First-principles data

4H-SiC (space group P63mc), P on Si's site next to interstitial C, 4H polytype, charge +1, spin 1, on the hexagonal site of Si, about Cs symmetry, nucleus: C with 4 Si at 1.84 to 1.90 Å, 3.67 Å from the atom with the most spin, mean of 2 alike by HSE06 hybrid DFT → ¹³C hyperfine A-tensor eigenvalue closest to zero 12.1 MHz, intermediate-magnitude principal value of the ¹³C hyperfine tensor 12.1 MHz, ¹³C hyperfine tensor eigenvalue with the largest absolute value 17.1 MHz, core-polarization correction to the ¹³C Fermi-contact hyperfine coupling -1.20 MHz
SiH₂F₂(ads) → SiHF₂(ads) + H(ads) on Si-terminated PtSi(011) (axes b < a < c) by harmonic transition-state theory on optB88-vdW//rev-vdW-DF2 (remark: the same calculation in rev-vdW-DF2 missed its lab check on barriers) → lg(k_fwd/s⁻¹) at 200 °C 7.6, lg(k_fwd/s⁻¹) at 300 °C 8.3, lg(k_fwd/s⁻¹) at 400 °C 8.8, log10 of the reverse rate coefficient in s⁻¹ per surface site at 300 °C, for unit coverages of the reacting species -1.0, base-10 logarithm of the reactive sticking coefficient at 300 °C -4.3